Calculated properties

compound & symmetry & case & theory & effective mass of electrons [m0] \\
\hline
ordered Ta$_{0.5}$Nb$_{0.5}$N & Imm2 & superlattice with 1/1 periodicity & SCAN & 0.48 \\